## MgVAsO6 in Cm, at 3 GPa
GLLB-SC results
hole effective mass (harmonic mean over directions): 2.378 m_e